Task: estimate the r2SCAN result for Ba₂CaPdO₆ [Fm3̄m].
Answer: number of 5p electrons per barium atom in filled states 5.9, centroid of the occupied Ba 5p PDOS (E_F = 0) -10.74 eV, number of 4d electrons per palladium atom in filled states 7.5, centroid of the occupied Pd 4d PDOS (E_F = 0) -4.86 eV, number of 2p electrons per oxygen atom in filled states 5.1 and centroid of the occupied O 2p PDOS (E_F = 0) -1.80 eV

Q: What does r2SCAN give for Sr₉Ge₃N₂ [P3̄m1]?
A: The Sr 4d projected DOS at the Fermi level (states/eV per Sr atom) is 0.27, the Ge 4s projected DOS at the Fermi level (states/eV per Ge atom) is 0.004, the Ge 4p projected DOS at the Fermi level (states/eV per Ge atom) is 1.16 and the N 2p projected DOS at the Fermi level (states/eV per N atom) is 0.089.

Q: What does r2SCAN give for V₅MnFe₆ [Cmmm]?
A: The shortest V–Fe bond length is 2.49 Å and the shortest Mn–Fe bond length is 2.56 Å.

Task: estimate the r2SCAN result for DyPdGe [Pmmn].
Answer: mean Bader effective charge Q_B of Dy 1.63 e, mean Bader effective charge Q_B of Pd -0.99 e and mean Bader effective charge Q_B of Ge -0.63 e

Q: What does r2SCAN give for CaRhAl₅ [P4/mmm]?
A: The Re ε_r at 633 nm wavelength is -4.9 and the Im(ε) at 633 nm is 30.

Task: estimate the r2SCAN+rVV10 result for RbAc₂AgS₄ [Cmcm].
Answer: ΔH_f -1.92 eV per atom

Q: What does r2SCAN give for Fe₄Pd₄Pt [I4/mmm]?
A: The unscreened plasma frequency is 5.57 eV, the rms Fermi velocity ⟨v_F²⟩^(1/2) is 4.70 ×10⁵ m/s, the resistivity–mean free path product (ρλ) is 11.3 ×10⁻¹⁶ Ω m², the minimum plasma frequency is 5.48 eV, the plasma frequency along the direction where it is highest is 5.61 eV and the ρλ along the most favorable axis is 9.47 ×10⁻¹⁶ Ω m².

Task: estimate the r2SCAN result for Mg2HfRh3 [P4/mmm].
Answer: ΔH_f -0.77 eV per atom

Q: What does r2SCAN give for AgSnP₁₄ [Pnma]?
A: The shortest P–P bond length is 2.19 Å, the shortest Ag–P bond length is 2.51 Å and the shortest Sn–P bond length is 2.62 Å.

Task: estimate the HSE06 result for K₂GeSe₄ [P2₁/c].
Answer: calculated band gap 2.72 eV

Q: What does r2SCAN+rVV10 shifted to the HSE06 gap give for LiGaSnSe4 [I-4]?
A: The ordinary index n_o at 589 nm (E ⊥ c) is 2.72 and the refractive index along the c axis at 589 nm is 2.78.

Q: What does r2SCAN+rVV10 give for BaSb₂Se₄ [P2₁/c]?
A: The elastic constant C11 is 47.1 GPa, the elastic constant C12 is 22.9 GPa, the elastic constant C13 is 26.6 GPa, the elastic constant C22 is 44.9 GPa, the elastic constant C23 is 19.0 GPa and the elastic constant C33 is 49.6 GPa.

Task: estimate the r2SCAN result for Ag3Au4 [I4/mmm].
Answer: mean Bader effective charge Q_B of Ag 0.21 e and mean Bader effective charge Q_B of Au -0.16 e

Q: What does r2SCAN+rVV10 give for Ba₂BiTaS₆ [C2/m]?
A: The valence-band separation E_v1 − E_v2 is 0.16 eV.

Task: estimate the r2SCAN result for Cu₂S [R3̄m].
Answer: valence-band separation E_v1 − E_v2 0.00 eV

Q: What does r2SCAN+U give for BaYFe₄O₇ [C2]?
A: The number of 5p electrons per barium atom in filled states is 5.9, the normalized first moment of the occupied Ba 5p projected density of states about the VBM is -12.85 eV, the number of 4d electrons per yttrium atom in filled states is 1.2, the normalized first moment of the occupied Y 4d projected density of states about the VBM is -4.42 eV, the number of 3d electrons per iron atom in filled states is 6.1 and the normalized first moment of the occupied Fe 3d projected density of states about the VBM is -4.64 eV.

Q: What does r2SCAN give for Ti3Sn [Pm-3n]?
A: The interband ε_2 at 3 eV is 14 and the interband ε_2 at 5 eV is 7.1.

Q: What does r2SCAN give for TiMoB [Cmcm]?
A: The Ti 3d projected DOS at the Fermi level (states/eV per Ti atom) is 0.65, the Mo 4d projected DOS at the Fermi level (states/eV per Mo atom) is 0.45 and the B 2p projected DOS at the Fermi level (states/eV per B atom) is 0.12.

Q: What does r2SCAN give for Na₂Cu₂Si₄O₁₁ [P1̄]?
A: The elastic constant C11 is 173 GPa, the elastic constant C12 is 48.9 GPa, the elastic constant C13 is 44.5 GPa, the elastic constant C22 is 164 GPa, the elastic constant C23 is 36.3 GPa and the elastic constant C33 is 91.4 GPa.

Task: estimate the HSE06 result for C6H8N2O6 [P-1].
Answer: calculated band gap 4.22 eV

Task: estimate the r2SCAN result for La₃Ru₂Cu [P4/mmm].
Answer: interband ε_2 at 0.5 eV 54, interband ε_2 at 0.75 eV 42, interband ε_2 at 1 eV 41, interband ε_2 at 1.25 eV 35, interband ε_2 at 1.5 eV 29 and interband ε_2 at 2 eV 23

Q: What does r2SCAN give for NaLi₂CoH₆ [P3̄m1]?
A: The V/N is 10.4 A^3/atom.

Task: estimate the r2SCAN+rVV10 result for CsHfS3 [C2/c].
Answer: energy above the ground-state hull 19 meV/atom, E_coh 4.95 eV per atom, mass per unit volume 4.61 g/cm³ and DFT+SOC formation energy -1.610 eV per atom

Task: estimate the r2SCAN+rVV10 result for C8H10ClNO3 [P-1].
Answer: valence-band separation E_v1 − E_v2 0.00 eV

Task: estimate the r2SCAN+rVV10 result for Sn₃Se₃S [Cmcm].
Answer: centroid of the occupied S 3p PDOS (E_F = 0) -2.75 eV

Task: estimate the r2SCAN result for YRh₂Si [P6₃/mmc].
Answer: average volume of yttrium atoms by Bader partitioning 14.7 Å³, average volume of rhodium atoms by Bader partitioning 19.5 Å³ and average volume of silicon atoms by Bader partitioning 12.4 Å³

Task: estimate the r2SCAN result for ScNi₄In₈ [I4/mmm].
Answer: V/N 18.2 A^3/atom

Task: estimate the r2SCAN+rVV10 result for WMo3Te6Se2 [P-6m2].
Answer: G 31.7 GPa, Young's modulus E 76.2 GPa, ν 0.20, mass per unit volume 7.94 g/cm³, B 34.9 GPa and A_U 2.4

Task: estimate the r2SCAN+rVV10 result for Ca₃Ce₂ThP₆ [C2/m].
Answer: ΔH_f -1.55 eV per atom

Q: What does r2SCAN+rVV10 give for Th4Sb2AsP [P2/m]?
A: The interband ε_2 at 0.5 eV is 66, the interband ε_2 at 0.75 eV is 22, the interband ε_2 at 1 eV is 30, the interband ε_2 at 1.25 eV is 15, the interband ε_2 at 1.5 eV is 8.3 and the interband ε_2 at 2 eV is 6.0.

Task: estimate the r2SCAN result for Sc₃Zr₁₃ [Amm2].
Answer: ΔH_f 0.00 eV per atom

Q: What does r2SCAN+rVV10 give for C₁₈H₁₆CdN₁₄O₂ [P1̄]?
A: The average electron effective mass is 3.60 m₀.